At the r2SCAN ΔSCF on HSE06 geometries level, a Hf atom (bonded to 6 O at 1.90 to 2.79 Å; 2.4 Å from the defect's centre; 0.9 Å into the monoclinic HfO2 from the interface) at an O vacancy (charge +2; 2.5 Å into the monoclinic HfO2 from the interface) in a stack of HfO2 (monoclinic, (001) orientation) on SiO2 (amorphous) (remark: atoms' shifts narrowly missed their lab check; one small model of the interface; the frozen core made Hf's shifts 21% too large in test molecules) shows a Hf 4f binding energy shift with respect to the same atom without the defect of 0.82 eV.

According to rev-vdW-DF2, the band of the umbrella of CH3 bonded to Si (3 modes per cell) at the reacting site after the step SiMe3(NMe2) → SiMe3* + NMe2* on ruthenium(0001) carrying a quarter monolayer of oxygen in hcp hollows, (2×2) (1.0 nm² cell) (remark: not checked against measurements; the product may have lower forms) has an infrared intensity I⊥ (per cell, field perpendicular to the surface plane) of 4.5 km/mol.

According to DFT-PBEsol, the band of the rock of CH2 bonded to C and Si (mixed with the Si-C stretch of CH2 bonded to C and Si; the lower in wavenumber of 2 such; one mode per cell) at the reacting site after the step O-H* + Si(nPr)Cl3 → O-Si(nPr)Cl2* + HCl on hydroxylated (0001) surface of α-Al2O3 at a bridging OH coverage of 15.3 nm⁻² (1.4 nm² cell) (remark: not checked against measurements; the product may have lower forms) has an infrared intensity I⊥ (per cell, field perpendicular to the surface plane) of 16 km/mol.

According to RPBE//rev-vdW-DF2, the reaction Mo((CH3)3CN)2(N(CH3)2)2* → Mo((CH3)3CN)(N(CH3)2)2* + (CH3)3CN* on Mo(321) precovered with 3.0 N(CH3)2 per nm² (1.67 nm² cell) (remark: the saddle has no imaginary mode on a rigid slab; it binds differently on the clean surface; the clean surface's value is doubtful) has a TS energy shift, covered minus clean surface, gas-referenced of 7.93 eV.